Calculated properties

wurtzite AlN with Zr on 6.25% of the cation sites and compensating vacancies on 2.08% of the cation sites, (0001) film at -3% biaxial strain, one quasi-random Al44Zr3N48 cell, lowest unconstrained path found for polarization reversal in 48 formula units
functional: HSE06 on r2SCAN+rVV10 geometries
theoretical band gap E$_g$ (at the transition state): 4.16 eV

amorphous 2:1:2 indium-gallium-zinc oxide, O atom (bonded to 1 In, 1 Ga and 2 Zn; 3.38 Å from the defect) at an O vacancy (charge +2; the missing O was bonded to 2 In and 1 Zn; nearest metals In at 2.3 Å, Zn at 2.6 Å, Zn at 2.8 Å, In at 2.9 Å and Zn at 3.2 Å)
functional: LAK on r2SCAN geometries
remark: such values missed their lab check; a learned potential made the glass
¹⁷O C_Q: 2.12 MHz

low-cristobalite SiO$_2$(101) with 4.9 single silanol groups per square nanometre, reaction O-H* + Cr(acac)3 → O-Cr(acac)2* + Hacac (first ligand exchange), surface supercell of 1.63 nm²
functional: HSE06-D3(BJ)//r2SCAN+rVV10
remark: r2SCAN+rVV10 missed its lab check on barriers; the path ends above the lowest product, and the step's own rise may be far lower; the saddle may be that of another motion
overall energy barrier including desorption (largest rise from any state to a later one): 1.40 eV

Ti$_5$Si$_3$ thermal ALD (Ti(N(CH$_3$)$_2$)4 pulse, then Si$_3$H$_8$ pulse) on the Si/Ti-terminated (0001) face of Ti$_5$Si$_3$, doses: 10 Pa for 2 s then 100 Pa for 10 s, with 5 s purges
functional: a mean-field microkinetic model on rev-vdW-DF2 (worse than guessing on published processes)
remark: this model missed its lab check; the model has no sink for the precursor's carbon, so any that stays limits growth; no growth of Ti5Si3, with solid TiH2 favoured; that may be false, as this functional puts deposition too far uphill
net growth per cycle (GPC) of Si at 100 °C: 0.0052 atoms/nm²
net growth per cycle (GPC) of Ti at 100 °C: 0.00 atoms/nm²

gaseous PH2(NH2), name: aminophosphine
functional: binary-encounter-Bethe (BEB) theory on G0W0 levels//ωB97X-D3(BJ)
remark: not checked against measurements
total EI cross section (70 eV): 7.38 Å²
total EI cross section (100 eV): 7.01 Å²
total EI cross section (200 eV): 5.38 Å²
total EI cross section (500 eV): 3.07 Å²
total EI cross section (1000 eV): 1.84 Å²

thermal ALD of CuAl2 on Al/Cu-terminated θ-CuAl2(101) from [CuCl]3, then AlCl3, then H2, doses: 10 Pa for 2 s then 100 Pa for 10 s then 100 Pa for 10 s, with 5 s purges
functional: a mean-field microkinetic model on RPBE//rev-vdW-DF2 (worse than guessing on published processes)
remark: this model missed its lab check; growth may be false or begin too cold, as the functionals may put it too far downhill; growth from the precursor alone may be false; saturation is unsure, as dense layers rebuild the surface; self-limited growth, off the film's composition
net growth per cycle (GPC) of Al at 300 °C: 0.00 atoms/nm²
net growth per cycle (GPC) of Cu at 300 °C: 0.30 atoms/nm²
net growth per cycle (GPC) of Al at 400 °C: 0.00 atoms/nm²
net growth per cycle (GPC) of Cu at 400 °C: 2.2 atoms/nm²

amorphous 3:2:1 indium-gallium-zinc oxide, Ga atom (bonded to 5 O; 3.97 Å from the defect) at interstitial H (charge +1; as a hydroxyl; nearest metals Ga at 2.4 Å, In at 2.5 Å, In at 2.8 Å, In at 2.9 Å and In at 3.0 Å)
functional: r2SCAN
remark: not checked against measurements; a learned potential made the glass; without the cell's charged background, about 0.2 eV higher per unit of positive charge; with the core hole its sign may differ
Ga 1s binding energy shift in the initial-state approximation, relative to the Ga mean in the pristine film: 0.04 eV
Ga 1s BE shift (initial state only, same atom, defective minus pristine): 0.06 eV

Zn-decorated Σ7(321)/[-111] STGB in bcc-Mo, boundary loaded with 1.08 solute atoms per nm²
functional: PBEsol
remark: the same calculation in r2SCAN missed its lab check
min. E$_{seg}$, E(most stable segregation site) − E(most stable site in bulk Mo): -0.63 eV